Computed values

- porous organosilicate glass (SiCOH) with a CH3:Si ratio of 2:3 (Si27C18O45H54 model), one CH4 molecule: r²SCAN+rVV10 (remark: not checked against measurements; the glass is a bond-switching model) median over 5 cells of the minimum solution energy (relative to the free gas, negative if bound) -0.25 eV, ZPE-corrected solution energy at the most stable site (relative to the free gas, negative if bound, median of 5 cells) -0.21 eV
- a-Al2SiO5, one H2O molecule: rev-vdW-DF2 on r²SCAN+rVV10 geometries (remark: not checked against measurements; a learned potential made the glass; for the intact gas, which may also react with the glass) median over 5 cells of the minimum solution energy (relative to the free gas, negative if bound) -1.10 eV
- amorphous SiOCN network in which 11% of the atoms are hydrogen (simulation cell Si40O40N18C10H14), one Xe atom: PBE0-D3(BJ) on r²SCAN+rVV10 geometries (remark: not checked against measurements; the glass is a bond-switching model) median over 5 cells of the minimum solution energy (relative to the free gas, negative if bound) -0.45 eV
- organosilicate glass (SiCOH) with 25% of its bridges as Si-CH2-Si (Si32C16O48H32 model), one Xe atom: PBE0-D3(BJ) on r²SCAN+rVV10 geometries (remark: not checked against measurements; the glass is a bond-switching model) median over 5 cells of the minimum solution energy (relative to the free gas, negative if bound) -0.42 eV
- a-Si:H with 10 at.% H (H12Si108 model), one N2 molecule: rev-vdW-DF2 on r²SCAN+rVV10 geometries (remark: not checked against measurements; a learned potential made the glass; for the intact gas, which may also react with the glass) median over 5 cells of the minimum solution energy (relative to the free gas, negative if bound) 0.07 eV
- amorphous SiO2 with one OH group per six Si atoms (Si36O75H6 model), one Ne atom: r²SCAN on r²SCAN+rVV10 geometries (remark: not checked against measurements; the glass is a bond-switching model) median over 5 cells of the minimum solution energy (relative to the free gas, negative if bound) -0.07 eV
- a-SiO2, one CO molecule: PBE0-D3(BJ) on r²SCAN+rVV10 geometries (remark: not checked against measurements; a learned potential made the glass) median over 5 cells of the minimum solution energy (relative to the free gas, negative if bound) -0.31 eV
- amorphous SiBCN with 8% H (modelled as Si28B24N54C8H10), one CO2 molecule: r²SCAN on r²SCAN+rVV10 geometries (remark: not checked against measurements; the glass is a bond-switching model; for the intact gas, which may also react with the glass) median over 5 cells of the minimum solution energy (relative to the free gas, negative if bound) -0.20 eV